r²SCAN predicts that trigonal YMgGeCl (P3m1, No. 156) has a calculated least direct gap of 1.89 eV. r²SCAN predicts that monoclinic Cs₄Sb₂O₅ (Cm, No. 8) has a net magnetic moment of 0.00 μB/atom. r2SCAN+rVV10 predicts that cubic TiNH (F4̄3m, No. 216) has a density of 4.16 g/cm³, an energy above competing phases of 316 meV/atom and a cohesive energy of 5.05 eV/atom. r2SCAN+rVV10 gives TiGe2N4 (P-3m1) a density of 5.28 g/cm³ and a cohesive energy of 5.30 eV/atom. r²SCAN gives monoclinic GaAlO₃ a net magnetic moment of 0.00 μB/atom. HSE06 gives rhombohedral AuScO₂ (R3̄m, No. 166) a net magnetic moment of 0.00 μB/atom. r²SCAN gives cubic Th₄C₃N (Pm3̄m, No. 221) a formation energy of -0.76 eV/atom. PBE gives BaGa (Cmcm) a volume of 35.5 Å³/atom. RPBE gives Ir(111)-supported Rh₃Cu with an applied strain of +1.5% at 180 °C a d-band centre of -1.62 eV and a lowest exchange energy with the second layer of 0.27 eV. r²SCAN gives orthorhombic Ag₂U₂O₇ (Imma, No. 74) a volume of 15.5 Å³/atom. r²SCAN gives HfO2: polar orthorhombic HfO2 with 1 N, 1 Zr and 3 H added, and 1 Hf and 1 O removed, in charge state +2, structure d41cff an energy from the start of -0.24 eV. r2SCAN+U predicts that MoPoO6 (R-3) has a density of 6.49 g/cm³ and an energy above competing phases of 238 meV/atom. VASP (PBEsol) with Borisov's relation predicts that Cu–0.15% Y with a grain size of 120 nm and Σ5(310) grain boundaries has an activation energy of the metal in the covered boundary of 1.83 eV, a solute left in the grains of 0.056 at%, a segregation energy of -2.13 eV and a log10 of the lifetime in hours of 6.43. r²SCAN gives rhombohedral rubidium metaborate (R3̄c, No. 167) a net magnetic moment of 0.00 μB/atom. HSE06+D3 predicts that orthorhombic phosphorus(V) bromide (Pbcm, No. 57) has a formation energy of -0.33 eV/atom. When it is measured, the formation enthalpy is -0.4662 eV/atom (298.15 K). r²SCAN predicts that rhombohedral RbTa(BO₃)₂ (R3̄m, No. 166) has a hole self-trapping energy of 0.41 eV and a depth of the self-trapped hole's level of 1.69 eV.